Calculated properties

formula  space group  case  functional  remark  result  experiment
monoclinic Cs2Cd2OSe2  C2/m  (010)-oriented surface, 6.5-Å-thick slab  EV93  -  calculated minimum direct band gap 1.730 eV  -
rhombohedral Ru2RhCoAl4  R3m  -  DFT-PBEsol  -  C33 386.6 GPa; C44 114.2 GPa; isotropic Poisson ratio (VRH) 0.260; longitudinal wave velocity of the polycrystalline aggregate 6.941 km s⁻¹; S-wave velocity of the polycrystalline material 3.953 km s⁻¹; elastic-constant Debye temperature TD 560.4 K  -
tetragonal ScSi2NbO8  I-4  Ga incorporated on the Si sublattice (site 2 of 2), 1 in every 4 substituted  DFT-PBEsol  -  substitutional energy 4.47 eV  -
SrNiGa3  I4mm  (100) surface, 8.5 Å film  HSE12s  -  calculated E_gap 0.00 eV  -
monoclinic InScAl2O6  Cm  -  DFT-r2SCAN  -  direction-averaged hole mass mh (harmonic mean) 2.676 m₀  -
cubic MnCo2Ge  Fm-3m  -  r²SCAN+rVV10  -  density of states within about 0.4 eV of the Fermi energy 0.363 states/eV per atom; spin polarization near the Fermi level 62.23 %; largest local spin magnetic moment μ_spin 3.226 μ_B  ordered moment 3.61 μB (for Mn, spin moment, neutron scattering)
trigonal AgSbTe2  P-3m1  neutral vacant Te site (next to 3 Ag and 3 Sb), 36-atom cell, μi = μi(pure element)  PET-OMat-S (machine-learned potential)  -  energy of formation -0.07 eV  -
orthorhombic SrMg2Rh  Cmcm  In incorporated on the Mg sublattice, 1 in every 16 substituted  r²SCAN+SOC  doubtful: it includes the strain energy of another functional's geometry  substitutional energy -0.65 eV  -
orthorhombic Ca2Pd2Ag  Immm  (100)-oriented surface, 6.7-Å-thick slab  MACE-MPA-0 (machine-learned potential)  -  specific surface energy 0.84 J/m^2  -
cubic TaW  Fd-3m  (311)-oriented surface, 7.7-Å-thick slab  DFT-HSE06  -  density of states within about 0.2 eV of the Fermi energy 0.725 states/eV per atom  -
rhombohedral ThOHCl  R-3m  -  rVV10  -  direction-averaged hole mass mh (harmonic mean) 0.892 m₀; polycrystalline shear modulus in the Voigt-Reuss-Hill approximation 30.84 GPa; aggregate Young's modulus Y (VRH) 76.91 GPa; C11 173.3 GPa; C12 47.21 GPa  -
tetragonal HfTiNi2Ge4  P4mm  neutral Ti self-interstitial, 32-atom host supercell  DFT-r2SCAN  -  largest host-atom relaxation distance 0.336 Å  -